Simulation summary

Compound, Space group, Method, Remark, Magnetic moment per atom [μB/atom]
Zr5Ta3C8, R-3m, GGA-PBE, -, 0.00
sulfur trioxide, "Cc, monoclinic", r²SCAN+rVV10, -, 0.00
Li3Tl, "Fm-3m, cubic", r²SCAN, -, 0.00
AgCuAl2Te4, "I-4, tetragonal", r²SCAN+rVV10, -, 0.00
Pa3NbS4, R-3m, r²SCAN, the magnetic order is undecided, 0.19
Fe5CoP2, C2, GGA-PBE, -, 1.32
V5Ga3, I4/mcm, r²SCAN, -, 0.00
Cs2Tl5SbF10, "P1, triclinic", r²SCAN+rVV10, -, 0.00
CoPtF6, "R-3, rhombohedral", HSE06, -, 0.38
Cs6PdPt2, "Immm, orthorhombic", GGA-PBE, -, 0.00
TiAl2, "P4/mmm, tetragonal", r²SCAN, -, 0.02
KCrSi3O8, "Cm, monoclinic", r²SCAN, -, 0.00
EuGaSi, "P63/mmc, hexagonal", r²SCAN, -, 0.00
MgZr5V4F30, "R-3, rhombohedral", r²SCAN+U, the magnetic order is undecided, 0.00
cesium thallium trichloride, "P21/c, monoclinic", r²SCAN+rVV10, -, 0.00
TlMnRhSe3, "Cmcm, orthorhombic", r²SCAN, -, 0.00
MnCuAuAl, F-43m, r²SCAN, -, 1.00
RbCaSb, P4/nmm, r²SCANh, -, 0.00
La2Fe2Co12Pt3, "R3m, rhombohedral", r²SCAN, -, 1.40
Ga4SbAs3, P-43m, GGA-PBE, -, 0.00
LiYBi2, "P4/nmm, tetragonal", r²SCAN, -, 0.00
UTc2Ga, "P63/mmc, hexagonal", GGA-PBE, -, 0.00
Ba2GeAs2, "P21/c, monoclinic", r²SCAN+rVV10, -, 0.00
Hg3TeBr6, "P1, triclinic", r²SCAN+rVV10, -, 0.00